DFT results

formula & case & functional & remark & result \\
\hline
ZrCl4 adsorbed on fluorinated bixbyite In2O3(111), with 3.4 bridging F per nm² & coverage 0.56 per nm², intact & HSE06-D3//r²SCAN+rVV10 & not checked against measurements; a bond of the surface opens & binding energy to the surface (negative if bound) -2.88 eV \\
iPrOH adsorbed on bare Ta(110) & molecularly adsorbed at 0.81 per nm² & rev-vdW-DF2 & the same calculation in r2SCAN+rVV10 missed its lab check; at best metastable, as a reacted form is lower in r2SCAN+rVV10 & binding energy to the surface (negative if bound) -1.11 eV \\
adsorbed HCOOH on amorphous InGaZnO$_4$ at an OH coverage of 6.9 groups per nm² & molecularly adsorbed at 0.86 per nm² & HSE06-D3//r²SCAN+rVV10 & not checked against measurements; one small patch, and a learned potential made the glass; the surface is metastable, as it has a lower form & binding energy to the surface (negative if bound) -1.08 eV \\
HF/Ge(100)-(2×1) with SH and H on opposite ends of each dimer and every SH on the same side of the row & molecularly adsorbed at 0.78 per nm² & RPBE-D3//r²SCAN+rVV10 & not checked against measurements & binding energy to the surface (negative if bound) -0.42 eV \\
O$_2$ adsorbate on a bare m-ZrO$_2$($\bar{1}$11) slab & molecularly adsorbed at 0.75 per nm² & HSE06-D3//r²SCAN+rVV10 & not checked against measurements & binding energy to the surface (negative if bound) -0.19 eV \\
SiMe3(OMe) adsorbed on amorphous Si3N4 with 4.3 NH2 and 4.3 NH per nm² & molecularly adsorbed at 0.86 per nm² & rev-vdW-DF2//r²SCAN+rVV10 & not checked against measurements; one small patch, and a learned potential made the glass; the surface is metastable, as it has a lower form & binding energy to the surface (negative if bound) -0.61 eV \\
atomic H adsorbed on a free sheet of graphene & 0.77 adsorbates per nm² & rev-vdW-DF2//r²SCAN+rVV10 & not checked against measurements & binding energy to the surface (negative if bound) -0.94 eV; adsorption energy with respect to 1/2 H$_2$(g) 1.49 eV \\
SiH(NMe2)3 adsorbed on bare bixbyite Y2O3(111) & molecularly adsorbed at 0.52 per nm² & ωB97M-V//r²SCAN+rVV10 & not checked against measurements; at best metastable, as a reacted form is lower in r2SCAN+rVV10 & binding energy to the surface (negative if bound) -1.81 eV \\
Al(CH$_3$)Cl$_2$(ads) on Rh(111) & - & rev-vdW-DF2 & this method missed its lab check & ΔE$_{ads}$ (negative for stable adsorption) -2.06 eV; formation energy referenced to solid Al and gas-phase CH$_4$, HCl and H$_2$ -3.59 eV \\
WCl4 adsorbed on Si-terminated tetragonal WSi2(112) precovered with 14.5 Si per nm² & 1.24 nm² cell & r²SCAN+rVV10//rev-vdW-DF2 & the same calculation in rev-vdW-DF2 missed its lab check on clean surfaces; the surface itself rearranges; an adsorbed state may be short-lived; the search may have missed a lower arrangement of the layer & ΔE$_{ads}$ (negative for stable adsorption) -3.02 eV \\
MoO$_2$I(ads) on hex. MoSi$_2$(10$\bar{1}$1) (Si-term.) & - & r²SCAN+rVV10//rev-vdW-DF2 & the same calculation in rev-vdW-DF2 missed its lab check & ΔE$_{ads}$ (negative for stable adsorption) -5.27 eV; formation energy referenced to solid Mo and gas-phase HI, H$_2$O and H$_2$ -3.37 eV \\
CH$_4$ on hydroxylated α-Al$_2$O$_3$(0001) with 15.3 bridging OH per nm² & molecularly adsorbed at 0.73 per nm² & r²SCAN+rVV10 & not checked against measurements & binding energy to the surface (negative if bound) -0.17 eV \\